Computed values

AgBe2AlS4 (R3m); r²SCAN; E_f: -1.0 eV/atom
α-SnS (Pnma); r²SCAN+rVV10; lowest zone-centre optical mode frequency: 42 1/cm; highest phonon frequency at Γ with the non-analytical term correction: 292 1/cm
Ca2Nb2O7 (calcium pyroniobate) (Cc); r²SCAN; mass density: 4.41 g/cm3; energy relative to the most stable decomposition products: 38 meV per atom; atomization energy per atom: 6.52 eV/atom [measured: Ca2Nb2O7 (phase not stated): density = 4.39 g/cm³]
Bi2GeTe3 (P4/mmm); r²SCAN+D4; E_f: -0.1 eV/atom